Computed values

HISS predicts that a dangling bond on twofold Al-coordinated O with H added near the interface between amorphous Al2O3 and a MoS2 monolayer (1.2 Å into the a-Al2O3 from interface 1) (remark: one site in one model; shallow levels aren't counted; a lower structure may be missing) has a stable charge state q for all Fermi levels in the gap of the MoS2 monolayer of 0.00 e.

HSE06+D3(BJ) gives the nitrogen vacancy near the interface between hexagonal BN and monolayer MoS2 (5.1 Å into the h-BN from interface 2, at a site bonded to 3 B) (remark: one site in one model; shallow levels aren't counted) a stable charge state q for all Fermi levels in the gap of the MoS2 monolayer of 1 e.

r²SCAN+rVV10 predicts that an O vacancy near the interface of amorphous HfO2 on monolayer MoS2 (site in the amorphous HfO2 film, 2.1 Å off interface 1, CN = 3 (Hf)) (remark: one site in one model; shallow levels aren't counted; a lower structure may be missing) has a stable charge state q for all Fermi levels in the gap of the MoS2 monolayer of 2 e.